Calculated properties

Q: What does GGA-PBEsol give for Ge3CO8 (C2)?
A: The polycrystalline shear modulus in the Voigt-Reuss-Hill approximation is 17.85 GPa, the Young's modulus (Voigt–Reuss–Hill average) is 47.29 GPa, the Poisson's ratio (Hill) is 0.324, the isotropic aggregate V_P is 4.591 km/s and the aggregate shear-wave velocity V_S is 2.341 km/s.

Task: estimate the MACE-MPA-0 (machine-learned potential) result for rhombohedral Al3PdTi2 (R-3m, #166).
Answer: polycrystalline shear modulus in the Voigt-Reuss-Hill approximation 70.28 GPa, Young's modulus (Voigt–Reuss–Hill average) 178.3 GPa, C11 214.9 GPa, C12 69.84 GPa, C13 91.76 GPa and C33 222.2 GPa

Q: What does GGA-PBEsol give for rhombohedral Sn7S3Se4 (R3m, #160)?
A: The polycrystalline shear modulus in the Voigt-Reuss-Hill approximation is 30.96 GPa, the Young's modulus (Voigt–Reuss–Hill average) is 78.82 GPa, the C11 is 97.98 GPa, the C12 is 31.59 GPa, the C13 is 45.10 GPa and the C33 is 80.79 GPa.

Q: What does PET-OMat-S (machine-learned potential) give for tetragonal Ru6MoTi (P4/mmm, #123)?
A: The polycrystalline shear modulus in the Voigt-Reuss-Hill approximation is 112.7 GPa, the Young's modulus (Voigt–Reuss–Hill average) is 294.0 GPa, the C11 is 351.4 GPa, the C12 is 199.4 GPa, the C13 is 203.0 GPa and the C33 is 342.9 GPa.

Task: estimate the PET-OMat-S (machine-learned potential) result for tetragonal CoV2 (I4/mcm, #140).
Answer: polycrystalline shear modulus in the Voigt-Reuss-Hill approximation 66.02 GPa, Young's modulus (Voigt–Reuss–Hill average) 178.7 GPa, C11 275.6 GPa, C12 183.1 GPa, C13 135.7 GPa and C33 368.5 GPa

Q: What does MACE-MPA-0 (machine-learned potential) give for tetragonal CuRu4MoNb2 (P4/mmm, #123) (remark: doubtful: it relaxed to a cell whose proportions differ from the given one's by over 8%)?
A: The polycrystalline shear modulus in the Voigt-Reuss-Hill approximation is 88.77 GPa, the Young's modulus (Voigt–Reuss–Hill average) is 240.0 GPa, the C11 is 384.4 GPa, the C12 is 177.9 GPa, the C13 is 243.1 GPa and the C33 is 334.4 GPa.

Task: estimate the HISS result for orthorhombic Sn3Rh3Zr3Li2Na (Imm2, #44).
Answer: polycrystalline shear modulus in the Voigt-Reuss-Hill approximation 76.99 GPa, Young's modulus (Voigt–Reuss–Hill average) 195.1 GPa, frequency of the highest optical mode at Γ in the computed cell 410.4 1/cm, energy of mixing ΔE_mix (reference states: LiZrRhSn and NaZrRhSn, both in space group F-43m) 5.630 meV per atom, Poisson's ratio (Hill) 0.267 and isotropic aggregate V_P 5.491 km/s

Task: estimate the PET-OMat-S (machine-learned potential) result for monoclinic ZnZrHfN (C2/m, #12).
Answer: polycrystalline shear modulus in the Voigt-Reuss-Hill approximation 75.81 GPa, Young's modulus (Voigt–Reuss–Hill average) 189.3 GPa, frequency of the highest optical mode at Γ in the computed cell 522.5 1/cm, energy of mixing ΔE_mix (reference states: Hf2ZnN and Zr2ZnN, both in space group R-3m) -2.492 meV per atom, Poisson's ratio (Hill) 0.249 and isotropic aggregate V_P 4.991 km/s

Task: estimate the revPBE0 result for monoclinic Mg2SiGeO6 (C2/m, #12).
Answer: polycrystalline shear modulus in the Voigt-Reuss-Hill approximation 91.32 GPa, Young's modulus (Voigt–Reuss–Hill average) 237.2 GPa, frequency of the highest optical mode at Γ in the computed cell 793.2 1/cm, energy of mixing ΔE_mix (reference states: MgSiO3 and MgGeO3, both in space group Cmcm) 9.450 meV per atom, Poisson's ratio (Hill) 0.299 and isotropic aggregate V_P 8.245 km/s

Q: What does PET-OMAD-S (machine-learned potential) give for monoclinic In8P3As4Sb (Pm, #6)?
A: The polycrystalline shear modulus in the Voigt-Reuss-Hill approximation is 25.36 GPa, the Young's modulus (Voigt–Reuss–Hill average) is 65.84 GPa, the Poisson's ratio (Hill) is 0.298, the Vickers hardness (empirical model) is 3.829 GPa, the isotropic aggregate V_P is 4.065 km/s and the aggregate shear-wave velocity V_S is 2.180 km/s.

Q: What does GGA-PBEsol give for cubic CuRu7 (Fm-3m, #225)?
A: The polycrystalline shear modulus in the Voigt-Reuss-Hill approximation is 164.6 GPa, the Young's modulus (Voigt–Reuss–Hill average) is 420.6 GPa, the C11 is 483.9 GPa, the C12 is 230.1 GPa, the C44 is 196.0 GPa and the Poisson's ratio (Hill) is 0.277.

Task: estimate the PET-OMat-S (machine-learned potential) result for orthorhombic LiNaK2TeSe (I212121, #24).
Answer: polycrystalline shear modulus in the Voigt-Reuss-Hill approximation 10.36 GPa, Young's modulus (Voigt–Reuss–Hill average) 26.29 GPa, frequency of the highest optical mode at Γ in the computed cell 274.7 1/cm, energy of mixing ΔE_mix (reference states: K2NaLiTe2 and K2NaLiSe2, both in space group P-4m2) 9.899 meV per atom, Poisson's ratio (Hill) 0.269 and isotropic aggregate V_P 3.393 km/s